PPdSc (space group No. 62); r2SCAN meta-GGA; absorption of a small sphere in water (400 to 700 nm): 11 μm²/μm³; absorption of a small sphere in water (700 to 1350 nm): 2.8 μm²/μm³
CaCuGa$_{2}$Zn (space group No. 119); r2SCAN meta-GGA; absorption of a small sphere in water (400 to 700 nm): 23 μm²/μm³; absorption of a small sphere in water (700 to 1350 nm): 5.9 μm²/μm³
Ac$_{2}$HgO$_{2}$ (space group No. 139); r2SCAN+rVV10; absorption of a small sphere in water (400 to 700 nm): 21 μm²/μm³; absorption of a small sphere in water (700 to 1350 nm): 28 μm²/μm³
Ni$_{2}$Sc$_{2}$Zr$_{3}$ (space group No. 12); r2SCAN meta-GGA; absorption of a small sphere in water (400 to 700 nm): 16 μm²/μm³; absorption of a small sphere in water (700 to 1350 nm): 4.6 μm²/μm³
Ga$_{3}$HfRh$_{4}$ (space group No. 123); r2SCAN meta-GGA; absorption of a small sphere in water (400 to 700 nm): 11 μm²/μm³; absorption of a small sphere in water (700 to 1350 nm): 5.7 μm²/μm³
B$_{4}$MnW$_{3}$ (space group No. 25); r2SCAN meta-GGA; absorption of a small sphere in water (400 to 700 nm): 14 μm²/μm³; absorption of a small sphere in water (700 to 1350 nm): 4.3 μm²/μm³
BaBiPtSb (space group No. 63); r2SCAN+rVV10; absorption of a small sphere in water (400 to 700 nm): 18 μm²/μm³; absorption of a small sphere in water (700 to 1350 nm): 7.5 μm²/μm³
OSY$_{2}$ (space group No. 129); r2SCAN meta-GGA; absorption of a small sphere in water (400 to 700 nm): 35 μm²/μm³; absorption of a small sphere in water (700 to 1350 nm): 7.8 μm²/μm³
TaNi6Al (space group P4/mmm); r2SCAN meta-GGA; absorption of a small sphere in water (400 to 700 nm): 11 μm²/μm³; absorption of a small sphere in water (700 to 1350 nm): 2.3 μm²/μm³
ScTiCo (space group P4/nmm); r2SCAN meta-GGA; absorption of a small sphere in water (400 to 700 nm): 11 μm²/μm³; absorption of a small sphere in water (700 to 1350 nm): 4.9 μm²/μm³
Au$_{2}$BaSn$_{2}$ (space group No. 129); r2SCAN meta-GGA; absorption of a small sphere in water (400 to 700 nm): 21 μm²/μm³; absorption of a small sphere in water (700 to 1350 nm): 6.8 μm²/μm³
AlHf$_{6}$Zn$_{5}$ (space group No. 71); r2SCAN meta-GGA; absorption of a small sphere in water (400 to 700 nm): 12 μm²/μm³; absorption of a small sphere in water (700 to 1350 nm): 3.8 μm²/μm³
Ti$_{3}$Zr (space group No. 63); r2SCAN meta-GGA; absorption of a small sphere in water (400 to 700 nm): 12 μm²/μm³; absorption of a small sphere in water (700 to 1350 nm): 3.6 μm²/μm³
Co$_{3}$RhZr$_{4}$ (space group No. 166); r2SCAN meta-GGA; absorption of a small sphere in water (400 to 700 nm): 12 μm²/μm³; absorption of a small sphere in water (700 to 1350 nm): 6.9 μm²/μm³
Ga$_{2}$LaNi$_{2}$Y (space group No. 164); r2SCAN meta-GGA; absorption of a small sphere in water (400 to 700 nm): 23 μm²/μm³; absorption of a small sphere in water (700 to 1350 nm): 6.0 μm²/μm³
Ta3WRu2 (space group P4/mmm); r2SCAN meta-GGA; absorption of a small sphere in water (400 to 700 nm): 8.8 μm²/μm³; absorption of a small sphere in water (700 to 1350 nm): 3.5 μm²/μm³